{"compound": "BaPbTi2O6", "space_group": "P3m1, #156", "method": "r2SCANh", "net magnetic moment μ [Bohr magnetons per atom]": 0.00}